When Co1 Mo1 W2 [Fm3̄m] (+1.6% uniaxial strain along [111]) is calculated with DFT-PBEsol, the a-axis length is 6.137 Å, the ρ is 15.02 g/cc, the average nearest-neighbor distance is 2.644 Å, the distance from molybdenum to the closest atom in its first coordination shell is 2.647 Å, the distance from Mo to its farthest first-shell neighbor is 2.688 Å and the mean transverse strain ε_trans is -0.468 %. We ran DFT-PBE on a 2D sheet of ordered WSe₀.₅Te₁.₅ (+0.75% uniaxial strain in its plane, at right angles to a shortest lattice vector) and found that its a-axis length is 3.485 Å, its b is 6.083 Å, its average nearest-neighbor distance is 2.646 Å, its vertical height h between the lowest and highest atoms is 3.695 Å, its distance from selenium to the closest atom in its first coordination shell is 2.557 Å and its distance from Se to its farthest first-shell neighbor is 2.565 Å. We ran DFT-r2SCAN on ordered Sn₀.₁₂₅Si₀.₈₇₅ [P3m1] (+2% biaxial strain in the (0001) plane) and found that its a-axis length is 4.008 Å, its c-axis lattice parameter is 12.91 Å, its ρ is 2.915 g/cc, its average nearest-neighbor distance is 2.394 Å, its distance from silicon to the closest atom in its first coordination shell is 2.355 Å and its distance from Si to its farthest first-shell neighbor is 2.594 Å. When Al1 Ga1 Mg2 O8 Sc2 [Pm] (-0.8% uniaxial strain along [100]) is calculated with DFT (LDA), the a-axis length is 5.569 Å, the b is 3.251 Å, the c-axis lattice parameter is 8.458 Å, the ρ is 4.037 g/cc, the average nearest-neighbor distance is 1.925 Å and the distance from gallium to the closest atom in its first coordination shell is 1.897 Å. We ran DFT-PBE on Br1 Cl1 In1 Tl1 [P4mm] and found that its a-axis length is 3.970 Å, its c-axis lattice parameter is 8.018 Å, its ρ is 5.709 g/cc, its average nearest-neighbor distance is 3.274 Å, its distance from chlorine to the closest atom in its first coordination shell is 3.234 Å and its distance from Cl to its farthest first-shell neighbor is 4.017 Å. We ran DFT-PBE on Nb1 O6 Ru1 Sr2 [P4/mmm] (-4.5% biaxial strain in the (001) plane) and found that its a-axis length is 3.851 Å, its c-axis lattice parameter is 8.166 Å, its ρ is 6.380 g/cc, its average nearest-neighbor distance is 2.088 Å, its distance from ruthenium to the closest atom in its first coordination shell is 1.925 Å and its distance from Ru to its farthest first-shell neighbor is 2.080 Å. We ran rev-vdW-DF2 on Ge1 S3 Sr1 [R3m] and found that its a-axis length is 3.915 Å, its c-axis lattice parameter is 25.09 Å, its ρ is 3.835 g/cc and its average nearest-neighbor distance is 2.700 Å. When Mo1 Re1 Se4 [P6̄m2] is calculated with PBE+D3(BJ), the a-axis length is 3.254 Å, the c-axis lattice parameter is 12.63 Å, the ρ is 8.573 g/cc, the average nearest-neighbor distance is 2.525 Å, the distance from selenium to the closest atom in its first coordination shell is 2.524 Å and the distance from Se to its farthest first-shell neighbor is 2.526 Å.